polar Pca2₁ phase of Hf0.5Zr0.5O2 with 6.25 cat.% Y and compensating vacancies on 1.56% of O sites, εxx = εyy = +1% referred to the polar phase's (001) plane, this phase's own lowest-energy orientation, one SQS realization, Hf15Zr15Y2O63
functional: LDA
remark: not checked against measurements
shortest pseudocubic lattice parameter: 4.984 Å
intermediate axis length of the pseudocubic unit cell: 5.062 Å
longest pseudocubic axis: 5.259 Å

vacancy-compensated Mg-doped Hf0.5Zr0.5O2 in the antipolar Pbca structure, 3.12% Mg on cation sites, 1.56% V_O on O sites, εxx = εyy = +2% referred to the polar phase's (111) plane, this phase's own lowest-energy orientation, one SQS realization, Zr16Hf15MgO63
functional: r2SCAN
remark: not checked against measurements
shortest pseudocubic lattice parameter: 5.082 Å
intermediate axis length of the pseudocubic unit cell: 5.124 Å
longest pseudocubic axis: 5.300 Å

Ba-doped monoclinic HfO2 (P21/c) with Ba on 3.12% of cation sites and charge-compensating vacancies on 1.56% of O sites, εxx = εyy = 0% referred to the polar phase's (111) plane, this phase's own lowest-energy orientation, one SQS realization, Hf31BaO63
functional: r2SCAN+rVV10
remark: not checked against measurements; the monoclinic phase is strongly distorted
shortest pseudocubic lattice parameter: 5.073 Å
intermediate axis length of the pseudocubic unit cell: 5.159 Å
longest pseudocubic axis: 5.410 Å

Sr-doped tetragonal (P42/nmc) ZrO2 with Sr on 6.25% of cation sites and compensating vacancies on 3.12% of O sites, εxx = εyy = 0% referred to the polar phase's (111) plane, this phase's own lowest-energy orientation, one SQS realization, Zr30Sr2O62
functional: LDA
remark: not checked against measurements
shortest pseudocubic lattice parameter: 5.052 Å
intermediate axis length of the pseudocubic unit cell: 5.082 Å
longest pseudocubic axis: 5.129 Å

P42/nmc tetragonal modification of HfO2, pinned to the (101) surface mesh of the polar phase at -1% biaxial strain, own lowest-energy film orientation
functional: PBEsol
remark: not checked against measurements
shortest pseudocubic lattice parameter: 4.968 Å
intermediate axis length of the pseudocubic unit cell: 5.062 Å
longest pseudocubic axis: 5.179 Å

Y,Ti-codoped m-ZrO2 (P21/c), 12.5% Y and 6.25% Ti per cation site, compensating V_O on 3.12% of O sites, fully relaxed, single Zr26Y4Ti2O62 SQS
functional: PBEsol
remark: not checked against measurements
shortest pseudocubic lattice parameter: 5.169 Å
intermediate axis length of the pseudocubic unit cell: 5.226 Å
longest pseudocubic axis: 5.290 Å

P21/c HfO2 co-doped with 12.5% Ta on the cation sublattice and 6.25% N on the anion sublattice, fully relaxed, single Hf28Ta4O60N4 SQS
functional: PBEsol
remark: not checked against measurements
shortest pseudocubic lattice parameter: 5.081 Å
intermediate axis length of the pseudocubic unit cell: 5.152 Å
longest pseudocubic axis: 5.269 Å

Ga-doped tetragonal (P42/nmc) ZrO2 with Ga on 6.25% of cation sites and compensating vacancies on 1.56% of O sites, εxx = εyy = +3% referred to the polar phase's (111) plane, this phase's own lowest-energy orientation, one SQS realization, Zr30Ga2O63
functional: LDA
remark: not checked against measurements; the tetragonal cell is distorted, and is tetragonal only on average
shortest pseudocubic lattice parameter: 5.074 Å
intermediate axis length of the pseudocubic unit cell: 5.079 Å
longest pseudocubic axis: 5.191 Å

vacancy-compensated Ga-doped Hf0.5Zr0.5O2 in the antipolar Pbca structure, 6.25% Ga on cation sites, 1.56% V_O on O sites, εxx = εyy = -1% referred to the polar phase's (111) plane, this phase's own lowest-energy orientation, one SQS realization, Hf15Zr15Ga2O63
functional: PBEsol
remark: not checked against measurements
shortest pseudocubic lattice parameter: 4.982 Å
intermediate axis length of the pseudocubic unit cell: 5.040 Å
longest pseudocubic axis: 5.199 Å

carbon-doped HfO2, antipolar orthorhombic phase (Pbca), dopant concentration 6.25% of cation sites, fully relaxed, single Hf30C2O64 SQS
functional: r2SCAN
remark: not checked against measurements
shortest pseudocubic lattice parameter: 5.022 Å
intermediate axis length of the pseudocubic unit cell: 5.070 Å
longest pseudocubic axis: 5.220 Å

Sc,F-codoped t-HfO2 (P42/nmc) with 3.12% Sc on the cation sublattice and 1.56% F on the anion sublattice, fully relaxed, single Hf31ScO63F SQS
functional: r2SCAN+rVV10
remark: not checked against measurements
shortest pseudocubic lattice parameter: 5.049 Å
intermediate axis length of the pseudocubic unit cell: 5.049 Å
longest pseudocubic axis: 5.177 Å

undoped tetragonal HfO2 (P42/nmc) with charge-uncompensated vacancies on 1.56% of O sites, coherent with the polar phase's (001) plane at -2% biaxial strain, in its own energetically preferred orientation, Hf32O63 simulation cell
functional: r2SCAN+rVV10
remark: not checked against measurements
shortest pseudocubic lattice parameter: 4.916 Å
intermediate axis length of the pseudocubic unit cell: 5.125 Å
longest pseudocubic axis: 5.191 Å

vacancy-compensated antipolar Pbca-Hf0.5Zr0.5O2 (12.5 cation% Al, 6.25 cation% Ge, 3.12% of O sites vacant), fully relaxed, single Hf13Zr13Al4Ge2O62 SQS
functional: LDA
remark: not checked against measurements
shortest pseudocubic lattice parameter: 4.937 Å
intermediate axis length of the pseudocubic unit cell: 4.989 Å
longest pseudocubic axis: 5.102 Å

tetragonal polymorph of HfO2 (P42/nmc) with 3.12% of its cation sites taken by Ca and 6.25% by Nb, fully relaxed, single Hf29Nb2CaO64 SQS
functional: r2SCAN
remark: not checked against measurements; the tetragonal cell is distorted, and is tetragonal only on average
shortest pseudocubic lattice parameter: 5.083 Å
intermediate axis length of the pseudocubic unit cell: 5.089 Å
longest pseudocubic axis: 5.163 Å

Mg-doped tetragonal (P42/nmc) HfO2 with Mg on 3.12% of cation sites and compensating vacancies on 1.56% of O sites, εxx = εyy = -3% referred to the polar phase's (001) plane, this phase's own lowest-energy orientation, one SQS realization, Hf31MgO63
functional: r2SCAN+rVV10
remark: not checked against measurements; the tetragonal cell is distorted, and is tetragonal only on average
shortest pseudocubic lattice parameter: 4.865 Å
intermediate axis length of the pseudocubic unit cell: 5.066 Å
longest pseudocubic axis: 5.231 Å

ZrO2 (Pca2₁), pinned to the (001) surface mesh of the polar phase at -3% biaxial strain, own lowest-energy film orientation
functional: r2SCAN
remark: not checked against measurements
shortest pseudocubic lattice parameter: 4.920 Å
intermediate axis length of the pseudocubic unit cell: 5.127 Å
longest pseudocubic axis: 5.340 Å

Al-doped tetragonal (P42/nmc) ZrO2 with Al on 6.25% of cation sites and compensating vacancies on 1.56% of O sites, εxx = εyy = +1% referred to the polar phase's (111) plane, this phase's own lowest-energy orientation, one SQS realization, Zr30Al2O63
functional: r2SCAN+rVV10
remark: not checked against measurements
shortest pseudocubic lattice parameter: 5.078 Å
intermediate axis length of the pseudocubic unit cell: 5.082 Å
longest pseudocubic axis: 5.220 Å

vacancy-compensated antipolar Pbca-HfO2 (6.25 cation% Al, 3.12 cation% Si, 1.56% of O sites vacant), fully relaxed, single Hf29Al2SiO63 SQS
functional: LDA
remark: not checked against measurements
shortest pseudocubic lattice parameter: 4.945 Å
intermediate axis length of the pseudocubic unit cell: 4.986 Å
longest pseudocubic axis: 5.120 Å

monoclinic Hf0.5Zr0.5O2 (P21/c) alloyed with Ce at 6.25% of the metal sites, εxx = εyy = -3% referred to the polar phase's (001) plane, this phase's own lowest-energy orientation, one SQS realization, Hf15Zr15Ce2O64
functional: r2SCAN
remark: not checked against measurements
shortest pseudocubic lattice parameter: 4.926 Å
intermediate axis length of the pseudocubic unit cell: 5.127 Å
longest pseudocubic axis: 5.472 Å

silicon-doped tetragonal-phase Hf0.5Zr0.5O2 (P42/nmc), doping level 9.38% of cation sites, fully relaxed, single Zr15Hf14Si3O64 SQS
functional: LDA
remark: not checked against measurements; the tetragonal cell is distorted, and is tetragonal only on average
shortest pseudocubic lattice parameter: 4.983 Å
intermediate axis length of the pseudocubic unit cell: 4.993 Å
longest pseudocubic axis: 5.148 Å

polar Pca2₁ phase of ZrO2 with 6.25 cat.% Y and compensating vacancies on 1.56% of O sites, εxx = εyy = +3% referred to the polar phase's (001) plane, this phase's own lowest-energy orientation, one SQS realization, Zr30Y2O63
functional: r2SCAN+rVV10
remark: not checked against measurements
shortest pseudocubic lattice parameter: 4.986 Å
intermediate axis length of the pseudocubic unit cell: 5.229 Å
longest pseudocubic axis: 5.439 Å

monoclinic (P21/c) ZrO2 with Ge on 12.5% of the cation sites, stress-free, one quasi-random Zr28Ge4O64 cell
functional: HSE06
remark: not checked against measurements; the monoclinic phase is strongly distorted
shortest pseudocubic lattice parameter: 5.107 Å
intermediate axis length of the pseudocubic unit cell: 5.112 Å
longest pseudocubic axis: 5.358 Å

P21/c Hf0.5Zr0.5O2 co-doped with 6.25% Ta on the cation sublattice and 3.12% N on the anion sublattice, fully relaxed, single Hf15Zr15Ta2O62N2 SQS
functional: r2SCAN
remark: not checked against measurements
shortest pseudocubic lattice parameter: 5.128 Å
intermediate axis length of the pseudocubic unit cell: 5.186 Å
longest pseudocubic axis: 5.316 Å

Al-doped monoclinic HfO2 (P21/c) with Al on 6.25% of cation sites and charge-compensating vacancies on 1.56% of O sites, εxx = εyy = -1% referred to the polar phase's (001) plane, this phase's own lowest-energy orientation, one SQS realization, Hf30Al2O63
functional: LDA
remark: not checked against measurements
shortest pseudocubic lattice parameter: 4.909 Å
intermediate axis length of the pseudocubic unit cell: 5.115 Å
longest pseudocubic axis: 5.238 Å

Er-doped tetragonal (P42/nmc) ZrO2 with Er on 18.8% of cation sites and compensating vacancies on 4.69% of O sites, fully relaxed, single Zr26Er6O61 SQS
functional: r2SCAN+rVV10
remark: not checked against measurements; nearer to cubic than to tetragonal
shortest pseudocubic lattice parameter: 5.135 Å
intermediate axis length of the pseudocubic unit cell: 5.137 Å
longest pseudocubic axis: 5.142 Å

tetragonal (P42/nmc) Hf0.5Zr0.5O2 with Al on 6.25% of the cation sites, Y on 6.25% of the cation sites and compensating vacancies on 3.12% of the O sites, stress-free, one quasi-random Hf14Zr14Al2Y2O62 cell
functional: PBEsol
remark: not checked against measurements; the tetragonal cell is distorted, and is tetragonal only on average
shortest pseudocubic lattice parameter: 5.085 Å
intermediate axis length of the pseudocubic unit cell: 5.091 Å
longest pseudocubic axis: 5.136 Å

La-doped monoclinic ZrO2 (P21/c) with La on 12.5% of cation sites and charge-compensating vacancies on 3.12% of O sites, εxx = εyy = -2% referred to the polar phase's (001) plane, this phase's own lowest-energy orientation, one SQS realization, Zr28La4O62
functional: PBEsol
remark: not checked against measurements
shortest pseudocubic lattice parameter: 5.025 Å
intermediate axis length of the pseudocubic unit cell: 5.152 Å
longest pseudocubic axis: 5.460 Å

polar orthorhombic (Pca21) HfO2 with Ce on 6.25% of the cation sites, clamped to the polar phase's (111) plane at -3% biaxial strain, in its own lowest orientation, one quasi-random Hf30Ce2O64 cell
functional: r2SCAN+rVV10
remark: not checked against measurements
shortest pseudocubic lattice parameter: 5.006 Å
intermediate axis length of the pseudocubic unit cell: 5.027 Å
longest pseudocubic axis: 5.177 Å

Ga,F-codoped t-ZrO2 (P42/nmc) with 12.5% Ga on the cation sublattice and 6.25% F on the anion sublattice, fully relaxed, single Zr28Ga4O60F4 SQS
functional: r2SCAN+rVV10
remark: not checked against measurements
shortest pseudocubic lattice parameter: 5.061 Å
intermediate axis length of the pseudocubic unit cell: 5.066 Å
longest pseudocubic axis: 5.246 Å

tetragonal (P42/nmc) ZrO2 with Al on 12.5% of the cation sites, Si on 6.25% of the cation sites and compensating vacancies on 3.12% of the O sites, stress-free, one quasi-random Zr26Al4Si2O62 cell
functional: HSE06
remark: not checked against measurements
shortest pseudocubic lattice parameter: 5.004 Å
intermediate axis length of the pseudocubic unit cell: 5.019 Å
longest pseudocubic axis: 5.182 Å

titanium-doped ZrO2, antipolar orthorhombic phase (Pbca), dopant concentration 6.25% of cation sites, εxx = εyy = -3% referred to the polar phase's (111) plane, this phase's own lowest-energy orientation, one SQS realization, Zr30Ti2O64
functional: PBEsol
remark: not checked against measurements
shortest pseudocubic lattice parameter: 4.964 Å
intermediate axis length of the pseudocubic unit cell: 5.000 Å
longest pseudocubic axis: 5.177 Å

tetragonal (P42/nmc) HfO2 with Y on 12.5% of the cation sites and compensating vacancies on 3.12% of the O sites, with the dopants filling adjacent cation planes in turn, normal to the polar phase's a axis, unstrained Hf28Y4O62 supercell
functional: PBEsol
remark: the tetragonal cell is distorted, and is tetragonal only on average
shortest pseudocubic lattice parameter: 5.079 Å
intermediate axis length of the pseudocubic unit cell: 5.109 Å
longest pseudocubic axis: 5.146 Å